First-principles data

We ran r2SCAN meta-GGA on K2V3O8 (space group P4bm) (remark: the magnetic order is undecided) and found that its net moment is 0.1 μB/atom.